* Zr2ZnIn, slab model of the (100) surface, ~11 Å slab cut parallel to {110} of the tetragonal parent structure, with Cd occupying the outermost In sites: HSE06 hybrid DFT average DOS within approximately ±0.2 eV of the Fermi level 0.930 states/eV per atom
* WHfTeS3 (Cm): BEEF-vdW (remark: doubtful: the cell and its end members may not have kept one structure) E_mix (ref. WHfTe4 and WHfS4, both Cm) 13.50 meV per atom
* tetragonal Ta5Nb2 (0 0 1) (I4/mmm, tetragonal), t_film = 11.5 Å: r2SCAN meta-GGA mean nearest-neighbour (NN) spacing 2.807 angstrom, distance between the top and bottom atomic planes of the slab 9.652 angstrom, smallest interatomic separation 2.762 angstrom
* HfTiGe (I4/mmm): DFT (PBEsol) average DOS within approximately ±0.4 eV of the Fermi level 0.851 states/eV per atom
* monoclinic Mg6STe4Se (C2, monoclinic): DFT (PBEsol) (remark: doubtful: the cell and its end members may not have kept one structure) E_mix (ref. Mg6SSe5 and Mg6STe5, both C2/m) 11.69 meV per atom
* tetragonal Ta3Ni2 (I4/mmm, tetragonal), neutral Ta monovacancy (14-fold site), periodic cell with 25 atoms: r2SCAN meta-GGA mean outward relaxation of the nearest neighbours around the defect -0.029 angstrom, maximum atomic displacement in the host lattice 0.107 angstrom
* Zr4RuRh (P4/mmm), neutral Zr-on-Rh antisite, 24-atom cell, from the pure elements: HSE06 hybrid DFT (remark: doubtful: it includes the strain energy of another functional's geometry) E_f 3.24 eV
* CsLiZrF6 (P312), neutral He interstitial, 27-atom cell, from the pure elements: SevenNet-0 (machine-learned potential) E_f 0.17 eV